Calculated properties

H (P6₃/mmc, hexagonal), pressurized to 2 GPa by rVV10 (remark: without LO-TO splitting) => ω_max(Γ) 4378 cm-1